DFT results

## Pb4S3Se (R-3m)
DFT-PBEsol results
E_f: -0.5 eV per atom

## A15 Zr3Sn (Pm-3n)
SevenNet-0 (machine-learned potential) results
E_f: -0.4 eV per atom

## trigonal Pt2 Ru1 (P-3m1)
SevenNet-l3i5 (machine-learned potential) results
E_f: 0.0 eV per atom

## rhombohedral Al1 Fe1 O3 (R3c)
DFT (LDA) results
remark: not the ground state; doubtful: it includes the strain energy of another functional's geometry
E_f: -2.3 eV per atom